r²SCAN+rVV10 run on a shorted capacitor of tetragonal (P4mm) PbTiO3 (001) between Au(001) electrodes, 16 cation planes thick, ending in TiO2 below and PbO above, fcc Au strained to fit the film, abrupt single-domain model, polarized toward the top interface, reached by spontaneous reversal from the opposite polarity (remark: not checked against measurements; the electrode is strained by up to 5.7%) finished: out-of-plane electric field Ez inside the film (negative if antiparallel to P) = -2.4 MV/cm
rev-vdW-DF2 run on α-cristobalite SiO2(101) with 4.9 single silanols per nm², band of the symmetric N-C stretch of CH3 bonded to N (mixed with the rock of CH3 bonded to N; Si-N stretch of N bonded to two C and Si; the higher in wavenumber of 2 such; one mode per cell) at the reacting site after the step O-H* + SiMe2(NMe2)2 → O-SiMe(NMe2)2* + CH4, 1.6 nm² cell (remark: not checked against measurements; the product may have lower forms) finished: out-of-plane IR intensity per cell = 30 km/mol
HSE06 on r²SCAN geometries run on In-Ga-O in the amorphous phase (In:Ga at. ratio 1:5), O atom (bonded to 3 Ga; 3.28 Å from the defect) at an O vacancy (charge 0; the missing O was bonded to 1 In and 2 Ga; nearest metals In at 1.8 Å, Ga at 1.8 Å, Ga at 3.0 Å, Ga at 3.1 Å and Ga at 3.5 Å) (remark: such values missed their lab check; a learned potential made the glass) finished: ¹⁷O quadrupolar coupling constant C_Q = 5.71 MHz
r²SCAN ΔSCF on r²SCAN+rVV10 geometries run on bare wurtzite ZnO(10-10), surface Zn atom (bonded to 3 O, and to O of the adsorbate; 0.1 Å above the adsorbate-free surface's top heavy atom) beside reacted MoO2Cl2 (split into ClMoO2 (on O and Zn) and Cl (on Zn)), coverage 0.75 per nm² (remark: its lab check passed, but had no case like this; its calibration, in a metal, may not carry over; other products may be lower) finished: Zn 2p3/2 core ionization energy (relative to the vacuum level of the surface with no adsorbate, calibrated using one experimental peak) = 1026.50 eV
optB88-vdW//rev-vdW-DF2 run on elementary step Ru(dmbd)(CO)3* → Ru(CH3C(CH)C(CH2)CH3)(CO)3* + H* on CO-precovered Ru(0001) (7.5 CO/nm²), 1.59 nm² cell, dmbd: 2,3-dimethylbutadiene (remark: the same calculation in rev-vdW-DF2 missed its lab check on clean surfaces' barriers; the barrier may be too high, as the path starts above the reactants' lowest state; only an estimate, as no saddle converged; it binds differently on the clean surface) finished: transition-state energy relative to that on the clean surface, both referenced to the gas phase = 1.25 eV
HSE06 on r²SCAN geometries run on amorphous In-Ga-Zn-O (In:Ga:Zn = 3:2:1), O atom (neighbours Ga at 1.85 Å (which has 4 O), In at 2.07 Å (4 O), In at 2.22 Å (5 O); 2.97 Å from the defect) at an O vacancy holding one H (charge 0; as H on metal; the missing O was bonded to 4 In; nearest metals In at 2.1 Å, In at 2.1 Å, In at 2.1 Å, In at 2.6 Å and In at 2.9 Å) (remark: a learned potential made the glass; it may ionize in a larger cell; this form is never the stable one in HSE06) finished: s-projected atomic spin population (PAW sphere) = 0.002 electrons, l = 1 projected spin population in the atom's PAW augmentation sphere = 0.048 electrons
PBEsol on HSE06 geometries run on hexagonal lanthanum oxide, N–Si defect pair (N_O–Si_La), +1 charge state, spin-1/2, at the O site with 6 La neighbors at an average distance of 2.73 Å, near-Cs symmetry (remark: this charge is never the stable one) finished: total spin population on the La atoms = 0.06 electrons, total spin population on the N atoms = 0.83 electrons, total spin population on the O atoms = 0.11 electrons, total spin population on the Si atoms = 0.00 electrons
ωB97X-D3(BJ) run on post-reactive complex for GaH2(CH3) + AlH3 → GaH3 + AlH2(CH3) (ligand exchange, gas phase), 2S+1 = 1 finished: H-Al Mayer bond order (extra bond between the reactants) = 0.45, net Hirshfeld charge on the first reactant moiety = -0.05 e
r²SCAN on r²SCAN+rVV10 geometries run on 2H-stacked WSe2 (P63/mmc) in which phosphorus substitutes for 1% of the selenium atoms (impurity density 3.2×10²⁰ cm⁻³), layered bulk, neutral dopants in a periodic supercell, undoped r2SCAN+rVV10 lattice parameters, without SOC (remark: the same calculation in HSE06 missed its lab check) finished: conductivity effective mass of the undoped host with the same number of holes in the rigid-band model = 0.855 m₀, unscreened plasma frequency ħω_p (rigid-band model of the undoped host, same hole density) = 0.721 eV
B3LYP-D4/C-PCM run on Si-Si bond oxidation in an aqueous medium with HO2⁻ as the oxidant (silicon represented by a Si(SiH3)F2-SiH3 cluster), multistep oxidation in 1 M etchant with 6 extra explicit solvent waters (remark: this method missed its lab check; another of the molecules may react from a side branch more easily) finished: Gibbs energy change at 25 °C on going from the structure at the foot of the ωB97M-V barrier to the one at its top = 18.5 kJ mol⁻¹
harmonic transition-state theory on r²SCAN+rVV10//rev-vdW-DF2 run on the reaction Ir(EtCp)(chd)* + O* → Ir(cyclo[C(CHCH3)CHCHCHCH])(chd)* + OH* on Ir(111) precovered with 7.4 O per nm², 1.61 nm² cell, chd: 1,3-cyclohexadiene (remark: the same calculation in rev-vdW-DF2 missed its lab check on clean surfaces' barriers; includes a transfer of charge that depends on the cell, and is probably overstated; an adsorbed state may be short-lived; may be too fast, as any rise to the separated fragments isn't counted) finished: log10 of the forward rate constant in site⁻¹ s⁻¹ at 200 °C and unit coverages = 3.0, log10 of the forward rate constant in site⁻¹ s⁻¹ at 300 °C and unit coverages = 4.7, log10 of the forward rate constant in site⁻¹ s⁻¹ at 400 °C and unit coverages = 6.0
PBE0-D3(BJ)/SMD//B3LYP-D4 run on the aqueous cleavage of the Si-N bond of Si(CH2SiH3)(OH)2-NHSiH3 (a cluster model of SiCN) by H3PO4 with H3O⁺, 3 further explicit waters, etchant at 1 mol/L, its parts already together, associative path (remark: this method missed its lab check; in ωB97M-V/SMD it lies below a neighboring minimum, so is no barrier from that side) finished: Gibbs free energy of TS2 (Si–N bond cleavage) relative to the separated reactants at 25 °C = 8.6 kJ mol⁻¹
r²SCAN run on InGaZnO4 (R3m) with Mn on 11.1% of the In sites (1.4×10²¹ cm⁻³), crystal with Ga and Zn in separate layers, periodic array of neutral dopants, at the undoped r2SCAN lattice, no spin-orbit coupling (remark: not checked against measurements) finished: CB velocity ratio (doped/undoped, corrected for zone folding, at the EF expected for 1 e⁻ per dopant) = 0.96, spectral weight of the unfolded conduction band at the level corresponding to one electron per dopant = 94 %, Mn character of the CB (at EF for 1 e⁻ per dopant) = 3.1 %, CB weight on replaced host atom (undoped, at EF for n = N_dopant) = 3.0 %
PBEsol on HSE06 geometries run on wurtzite aluminum nitride, W substitutional on Al (W_Al), charge -1, spin 2, about Cs symmetry, nucleus: Al with 4 N at 1.85 to 1.90 Å, 3.17 Å from the atom with the most spin, mean of 2 alike (remark: sensitive to the k-mesh) finished: spin density integrated over the atom's Voronoi cell = 0.030 electrons
PBEsol run on polar orthorhombic ZrO2 (space group 29) with cation-site Ho at 6.25% and compensating O vacancies on 1.56% of the O sublattice, fully relaxed, one Zr30Ho2O63 SQS, uniform switching through the tetragonal P4_2/nmc structure (remark: the same calculation in r2SCAN+rVV10 missed its lab check; real films switch at far lower fields) finished: intrinsic coercive field from the maximum slope of the switching path, forward = 7.5 MV/cm, ideal coercive field from the steepest point of the switching energy profile, backward = 5.9 MV/cm
rev-vdW-DF2 with HSE06 band edges run on Al3InP4 (P-43m, no. 215), Mo substitutional on In (Mo_In), ordered alloy, chemical potentials referenced to the elemental phases (remark: not checked against measurements) finished: midgap formation energy = 2.23 eV, favoured charge state with the Fermi energy at the middle of the band gap = 1 e
r²SCAN+rVV10 run on clean β-Si3N4(10-10) surface, surface N atom (bonded to 2 Si, and to Si of the adsorbate; level with the adsorbate-free surface's top heavy atom) beside reacted SiH4 (split into SiH3 (on N) and H (on Si)), areal coverage of 0.76 per square nanometer (remark: other products may be lower) finished: length of the shortest nitrogen–silicon bond = 1.68 Å, longest N–Si bond length = 1.71 Å, N–Si(ads) bond length = 1.75 Å
r²SCAN run on h-boron nitride, N–O defect pair (N_B–O_N), at the measured lattice, charge -1, Cs symmetry, atom: the defect's O, with 2 B as neighbours finished: largest eigenvalue of the on-site force-constant matrix (all other atoms held fixed) = 51.3 eV/Å², on-site force constant along the intermediate principal axis (all other atoms fixed) = 27.0 eV/Å², on-site force constant along the softest direction (all other atoms fixed) = 7.83 eV/Å²
rev-vdW-DF2 run on clean MgO(100), ordered monolayer of the amine C6H7N (R-NH2 → RNH2*, R = phenyl), molecules packed at 3.25 per nm², 2 to a cell (remark: not checked against measurements) finished: energy of reaction per attached molecule starting from the unfunctionalised substrate and the gas (negative if downhill) = -0.94 eV, monolayer formation energy per unit area from the uncoated surface and the gas (negative if favourable) = -3.1 eV/nm²
HSE06-D3(BJ)//r²SCAN+rVV10 run on Ge(110), with one F on each top Ge atom, etch step (*Ge)(*GeF)GeF2 + H(g) → (*Ge)GeHF2 + *GeF• (H• breaking the Ge-Ge chain bond; once the site has reacted with 1 F2), 1.36 nm² cell (remark: not checked against measurements) finished: reaction energy relative to the separated reactants = -1.44 eV, reaction energy from the separated reactants to the product, at the best site found = -1.49 eV
r²SCAN+rVV10 run on hydroxylated (001) face of anatase-phase TiO2 bearing 4.7 terminal OH groups per square nanometer, O atom (bonded to Mo, and to Ti of the surface) of intact adsorbed MoO2Cl2, areal coverage of 0.78 per square nanometer (remark: the real surface's full reconstruction is left out) finished: r(O-Mo) = 1.75 Å, d(O–Ti_surf) = 2.19 Å, z − z(top heavy atom of the adsorbate-free surface) = 0.5 Å
HSE06+D3(BJ)//r²SCAN+rVV10 run on atomic V on a single ZrS2 sheet (1T polytype, isolated adatom) (remark: the same calculation in r2SCAN+rVV10 missed its lab check on metal adatoms; the program warned about an electronic state; may depend on the cell and k-mesh) finished: adatom binding energy relative to the free atom (negative = bound) = -3.528 eV
HSE06 run on rutile tin dioxide, Y substitutional on Sn (Y_Sn), charge +1, spin 1, about C2v symmetry, nucleus: Y with 6 O at 2.12 to 2.40 Å, part of the defect, 2.4 Å from the atom with the most spin finished: spin density integrated over the atom's Voronoi cell = -0.011 electrons, s-projected spin magnetization within the atom's PAW sphere = -0.002 electrons, local p-channel spin population (PAW-sphere projection) = -0.009 electrons, integrated d spin density inside the atomic PAW sphere = -0.013 electrons
harmonic transition-state theory on RPBE//rev-vdW-DF2 run on reaction NiCp(NO)* + H* → Ni(NO)* + CpH* on Ni(111) (remark: the path's real top is probably higher; only an estimate, as no saddle converged) finished: log10 of the forward rate constant in site⁻¹ s⁻¹ at 200 °C and unit coverages = -6.0, log10 of the forward rate constant in site⁻¹ s⁻¹ at 300 °C and unit coverages = -2.8, log10 of the forward rate constant in site⁻¹ s⁻¹ at 400 °C and unit coverages = -0.6